First-principles data

## Sc3Na2KSe6 (space group #8)
r2SCAN results
directionally averaged hole effective mass (harmonic mean): 0.448 mₑ
highest phonon frequency at q = 0 for the cell used in the calculation: 291.6 1/cm
E_mix (ref. KScSe2 and NaScSe2, both R3m): 12.25 meV atom⁻¹

## Al3V2Nb (space group #12)
r²SCAN+SOC results
formation energy per atom: -0.3 eV per atom

## PH2F3 (space group #63), at a pressure of 1.5 GPa
RS-DDH results
calculated bandgap: 11.5 eV

## NaSrBa2 (space group #47)
PBEsol results
K_0: 9 GPa

## D022 TaPt3 (space group I4/mmm)
SCAN+rVV10 results
density of states within about 0.2 eV of the Fermi energy: 0.358 states/eV per atom
average Fermi velocity: 5.805 10⁵ m/s

## Ba4SeTe3 (space group Pmmm)
PBEsol results
K_0: 34 GPa

## Ti2ZrN3 (space group #123)
LDA results
calculated bandgap: 0.0 eV

## WNbGe2Si2 (space group #12)
HSE06 results
volume per atom: 15 Å³/atom

## Sc2CuLiSe4 (space group #121)
sX-LDA results
effective mass of electrons: 1.05 mₑ

## Al3AgCu2O6 (space group #12)
r2SCAN results
effective mass of electrons: 0.65 mₑ

## AgLiF2 (space group #194)
HSE06 results
calculated minimum direct band gap: 3.999 eV

## ZnPtRhMn (space group #216)
AM05 results
magnetic moment per atom: 1.1 μ_B/atom

## theta-Al2O3 (space group C2/m), +1.6% uniaxial strain along [100]
HSE06 results
calculated bandgap: 6.5 eV
expt.: unstrained Al2O3 (θ, C2/m): band gap 7.4 eV

## MgZn5S6 (space group #12)
SevenNet-0 (machine-learned potential) results
arithmetic mean of the Voigt and Reuss shear moduli: 31.68 GPa
modulus of elasticity (Hill average): 83.99 GPa
Poisson's ratio from the Hill-averaged bulk and shear moduli: 0.326
isotropic aggregate V_P: 5.245 km s⁻¹
polycrystalline shear wave velocity: 2.667 km s⁻¹
θ_D^el: 346.8 K

## CaSr2BaSe4 (space group #10), -1% [100] uniaxial strain
PBEsol results
strain energy: 0.557 meV atom⁻¹
longitudinal stress in uniaxial tension (+) or compression (−): -0.591 GPa

## famatinite-type In0.25Ga0.75N
r2SCAN results
remark: without LO-TO splitting
highest phonon wavenumber at q = 0 (without LO–TO splitting): 664 1/cm

## Al2RhNb (space group #123)
MS0 results
density of states within about 0.2 eV of the Fermi energy: 0.356 states/eV per atom

## HIrS2 (space group #160)
MACE-MPA-0 (machine-learned potential) results
remark: doubtful: it relaxed to a cell whose proportions differ from the given one's by over 8%
volume per atom: 18 Å³/atom

## SiSe2 (space group #122)
TM results
calculated bandgap: 2.5 eV
expt.: SiSe2 (phase not stated): band gap 2.4 eV

## Ti5MoSi2 (space group P-4m2)
PET-MAD-S 1.6 (machine-learned potential) results
remark: without LO-TO splitting
highest phonon wavenumber at q = 0 (without LO–TO splitting): 317 1/cm

## hexagonal BaF2
HLE16 results
calculated minimum direct band gap: 7.490 eV
expt.: BaF2 (fluorite, Fm-3m): smallest direct gap 11.0 eV (single crystal, Γ15-Γ1 interband transition, above exciton peak, reflection spectra)

## Cu4Nb (space group #87)
PBEsol results
minimum optical phonon frequency ω_min at the Γ point (imaginary modes negative): 133.3 1/cm

## Ga3AlAs2N2 (space group Cmm2)
r2SCAN results
density of states within about 0.2 eV of the Fermi energy: 0.103 states/eV per atom

## Pd9Mg2Cd (space group P-3m1)
SevenNet-0 (machine-learned potential) results
formation energy per atom: -0.4 eV per atom

## AuMgNaF6 (space group #149)
SCAN results
formation energy per atom: -2.3 eV per atom

## Fr4Au4Se3S (space group Imm2)
r2SCAN results
volume per atom: 38 Å³/atom

## Cd5OTe4 (space group I-4m2)
HSE06 results
calculated bandgap: 1.2 eV

## BiTlTe2 (space group #160)
r2SCAN results
volume per atom: 36 Å³/atom

## Sc4Au3In (space group R-3m), at 4.5 GPa
r2SCAN results
minimum optical phonon frequency ω_min at the Γ point (imaginary modes negative): 26.10 1/cm

## VAg2PO6 (space group #12), under biaxial strain of -1% in the (010) plane
HSE06 results
calculated minimum direct band gap: 3.255 eV

## SnHgAgCuS4 (space group #82)
PBEsol results
K_0: 68 GPa

## LiAlO2 (space group I-42d)
HSE06 results
calculated minimum direct band gap: 7.152 eV